[r²SCAN] amorphous InGaZnO4 (cooled at 270 K/ps), In atom (bonded to 5 O; to 4 O without the defect; 2.86 Å from the defect) at interstitial H (charge -1; as a hydroxyl; nearest metals Ga at 2.3 Å, Ga at 2.6 Å, In at 2.9 Å, Ga at 2.9 Å and Zn at 3.0 Å) (remark: not checked against measurements; a learned potential made the glass; metals trap two of the electrons, and in HSE06 such forms are almost never as stable as charge +1; includes a lasting rearrangement of the glass; without the cell's charged background, about 0.2 eV higher per unit of positive charge; with the core hole its sign may differ): In 1s binding energy shift in the initial-state approximation, relative to the In mean in the pristine film = -0.10 eV, initial-state In 1s core-level binding energy shift relative to the same atom in the defect-free structure = -0.15 eV